First-principles data

Within r²SCAN+rVV10, Ru2Cl5I in Amm2 is found to have a unit-cell edge length a of 5.676 Å, a b of 10.62 Å and a lattice parameter c of 6.421 Å.

Within r²SCAN+rVV10, a sheet of HfPtSe3Te in C2/m (2 layers) is found to have an electronic density of states near the Fermi level (within about 0.2 eV) of 0.189 states/eV per atom.

Within HSE, the (010) surface of Sc4CP2 in Pbam (15.5 Å film) (remark: doubtful: it includes the strain energy of another functional's geometry) is found to have a surface energy of 1.67 J m⁻².

A neutral Sb vacancy defect (Vac_Sb) (9-fold site) in zirconium antimonide (ZrSb) in Cmcm (36-atom simulation cell, Sb-rich chemical potentials) was studied in HSE (remark: doubtful: it includes the strain energy of another functional's geometry), where its energy of formation equals 3.17 eV.

Within r²SCAN, an In dopant on a Ga site (In_Ga) in zirconium gallium silicide (Zr4GaSi) in I422 (1 of 4 replaced) is found to have a unit-cell edge length a of 6.692 Å, a lattice parameter c of 5.417 Å, an average distance from the dopant site to its 10 nearest neighbors of 2.894 Å and a volumetric strain based on volume per atom of 1.730 %.

Within HSE, ordered Cd0.25Zn0.75S0.25Te0.75 in Amm2 is found to have a harmonic mean of the directional hole effective masses of 0.257 m₀.

Within HSE, the (11-20) face of calcium silver selenide (CaAg2Se2) in P-3m1 (8.6 Å thick film) is found to have a ⟨d_NN⟩ of 2.711 Å, a film thickness t from the outermost nuclear positions of 6.771 Å and a minimum distance between any two atoms of 2.651 Å.

Within r²SCAN, barium manganese iron arsenide (BaMnFeAs2) in I-4m2 is found to have a formation energy from the elements of -0.69 eV atom⁻¹.

Within r²SCAN+D3(BJ), a Sb dopant on a Se site (Sb_Se) in hafnium tin selenide (HfSn2Se6) in R-3 (1 of 24 replaced) is found to have a unit-cell edge length a of 6.746 Å, a lattice parameter c of 18.67 Å, an average distance from the dopant site to its 3 nearest neighbors of 2.614 Å and a volumetric strain based on volume per atom of 3.432 %.

Within GGA-PBEsol, a C dopant on a N site (C_N) (next to 3 Al and 1 Sc) in scandium gallium aluminum nitride (ScGaAlN3) in P63mc (1 of 18 replaced) is found to have a total spin magnetic moment of the cell of 1 μ_B and a maximum spin magnetic moment on a single atom of 0.481 μ_B.

Rh substituting for Mo in wolframite-type NiMoO4 in P2/c (1 in 8) was studied in optPBE-vdW (remark: not the ground state), where its calculated electronic gap between occupied and empty levels equals 0.081 eV.

The (11-20) surface of Mg6Pd2Zn in P-3m1 (6.9 Å film) was studied in GGA-PBEsol, where its WF equals 3.91 eV.